Simulation summary

1. K2(NO3)I (R3m): the Bethe-Salpeter equation for an X-ray absorption spectrum (on r2SCAN's bands) Bethe–Salpeter O 1s photoabsorption cross section at the lowest-energy peak 2.444 Mb